Simulation summary

Compound; Case; Method; Length of the newly formed Si-F bond in the product [Å]; Length of the newly formed C-H bond in the product [Å]
OH-terminated α-cristobalite SiO2(101) (4.9 single silanols/nm²); "etch step (*CH2)2(*O)SiF + HF(g) + HF(g) → (*CH2)(*O)SiF2 + *CH3 + HF(g) (HF breaking the Si-C back bond, with a second HF as the proton's relay; CH2 in place of two of the site's O neighbours), 1.63 nm² cell"; r²SCAN+rVV10; 1.58; 1.09